Simulation summary

crystal, space group, case, theory, remark, result
trigonal Al2 C2 Mo3 Nb1, P3m1, "neutral Al antisite on the Mo site (site 3 of 3), simulation box of 32 atoms", WC, -, density of states within about 0.4 eV of the Fermi level 0.540 states/eV per atom
tetragonal Fe1 Mn2 Ni2 Pt1 (110) surface, P4mm, 5.8-Å-thick slab, r2SCAN, -, density of states within about 0.2 eV of the Fermi level 0.502 states/eV per atom; largest spin moment on one atom 4.289 μB
orthorhombic Ca2 Cu3 O5 (100) surface, Cmmm, 5.8-Å-thick slab, r2SCAN, -, density of states within about 0.2 eV of the Fermi level 0.360 states/eV per atom
MgTiPdIn, P4mm, "Co substituting for Pd, 12.5% Co", r2SCAN+rVV10, -, density of states within about 0.4 eV of the Fermi level 0.681 states/eV per atom
orthorhombic N4 Sc3 Ti1, Cmmm, "C incorporated on the N sublattice (next to 5 Sc and 1 Ti), 1 of 16 replaced", AM05, -, density of states within about 0.4 eV of the Fermi level 0.162 states/eV per atom
half-Heusler TiPtGe, F-43m, "Lu substituting for Pt, 1 in 8", WC, -, net spin moment of the cell 3 μB; largest spin moment on one atom 0.923 μB
Cd2Hg2ZnS5, I-4m2, "(100) surface, 4.0 Å film", r2SCAN+SOC, doubtful: it includes the strain energy of another functional's geometry, surface energy 0.3 J/m2
tetragonal Mg1 Pd2 Y1 (110) surface, P4/mmm, 7.1-Å-thick slab, r2SCAN, -, work function 3.6 eV
tetragonal Cu3 Mn1 Pd4, P4/mmm, "Ni incorporated on the Cu sublattice (site 2 of 3), 1 of 12 replaced", MACE-MPA-0 (machine-learned potential), not the ground state, substitution energy 0.4 eV
hexagonal Ga5 Rh1 Zr3, P-62m, -, PBEsol, -, volume 17 Å³/atom
rhombohedral Cl6 Ge1 Mn1 Tl2, R-3, -, HISS, not the ground state; doubtful, mean electron mass 0.59 m_e
TiNbMoAl, P4mm, "(110) surface, 6.9 Å film", r2SCAN+D3(BJ)-ATM+SOC, -, work function 4.6 eV
hexagonal Al1 Sb2 Sr6, P-62m, -, PBEsol, -, energy of formation -0.6 eV/atom
tetragonal Al3 N4 Ti1 (100) surface, I4/mmm, 10.3-Å-thick slab, PBEsol, -, calculated band gap 0.0 eV
cubic Ca6 Mg2 N1 (111) surface, Fm-3m, 5.9-Å-thick slab, WC, -, density of states within about 0.2 eV of the Fermi level 1.051 states/eV per atom
tetragonal Ag5 In1 Zn1, P4/mmm, "neutral native In interstitial, simulation box of 28 atoms", r2SCAN, doubtful: a label or description may not fit the structure that was computed, largest shift of a host atom 2.910 Å
BaNiRuGe2, I-4m2, "Mn substituting for Ru, 1 in 5", optB88-vdW, -, density of states within about 0.4 eV of the Fermi level 0.471 states/eV per atom
Zr2Pd3NiAl2, P3m1, "(11-20) surface, 8.4 Å film", SOGGA, -, calculated band gap 0.0 eV
monoclinic Be1 P2, C2/c, -, LDA, -, calculated widest gap near the Fermi level 0.744 eV; calculated gap between filled and empty levels 0.744 eV
Pd3Au2Cu3, Pmmm, "Mn substituting for Pd (site 2 of 3), 1 in 12", r2SCAN, -, lattice constant a 3.734 Å; lattice constant b 3.949 Å; lattice constant c 7.788 Å; mean distance from the doped site to its 12 nearest neighbours 2.717 Å; change in volume per atom -0.030 %
cubic In2 Mg1 Se4, Fd-3m, "neutral Mg monovacancy, simulation box of 28 atoms", r2SCAN, -, mean outward shift of the defect site's first shell of neighbours -0.048 Å; largest shift of a host atom 0.060 Å
monoclinic As1 Br2 I1 Zn3, Pm, "neutral I antisite on the Br site (2-fold site), 28-atom supercell, referenced to the pure elements", r2SCAN, -, defect formation energy 0.5 eV
tetragonal La2 O2 Pd1, I4/mmm, -, PBEsol, -, bulk modulus 66 GPa
Mg4Ag3Ge, R-3m, "neutral Ag vacancy (14-fold site), 32-atom cell, from the pure elements", LDA, doubtful: it includes the strain energy of another functional's geometry, defect formation energy 0.7 eV
Mo2VO6, P42/mnm, "(001) surface, 8.3 Å film", BEEF-vdW, doubtful: the cell's symmetry or starting geometry may have kept it from a lower structure, density of states within about 0.2 eV of the Fermi level 0.489 states/eV per atom; spin polarisation near the Fermi level 41.31 %; largest spin moment on one atom 1.462 μB
tetragonal Cu3 La2 Mg1 Zn4, P-4m2, "neutral Cu monovacancy (8-fold site), 30-atom supercell, referenced to the pure elements", r2SCAN, -, defect formation energy 0.8 eV
tetragonal Ag2 Al1 Fe2 Ga3 Rh8, I4/mmm, -, HSE06, -, net moment 0.6 μB/atom
rhombohedral Ti1 W6, R-3m, "neutral W antisite on the Ti site, simulation box of 28 atoms", HSE06, -, density of states within about 0.4 eV of the Fermi level 0.329 states/eV per atom
Pt2AuSn4, R-3m, -, PBEsol, -, density of states within about 0.4 eV of the Fermi level 0.342 states/eV per atom
monoclinic S4 Sn1 Zr1, C2/c, "2D slab, layer count 1", LDA, -, hole mass (harmonic mean over directions) 0.402 m_e
monoclinic Ni1 Pt2 Y3, P2_1/m, -, HISS, -, density of states within about 0.4 eV of the Fermi level 0.498 states/eV per atom
ScZrIn, I4mm, "(100) surface, 4.9 Å film", r2SCAN, -, calculated band gap 0.0 eV